First-principles data

We ran PBE0-D3(BJ) on the gas-phase reaction Ru(acac)2(cod) → Ru(acac)(cod) + acac (acac: acetylacetonato, cod: 1,5-cyclooctadiene) and found that its shortest Ru–O bond distance to the departing ligand in the reactant is 2.059 Å, its longest Ru-O contact to the leaving ligand before dissociation, in the reactant is 2.073 Å, its Wiberg-Mayer bond order to the leaving group (total) is 0.77, its q$_{Bader}$(leaving ligand) in the reactant is -0.62 e and its D$_e$ (frozen fragment geometries) is 444 kJ mol⁻¹.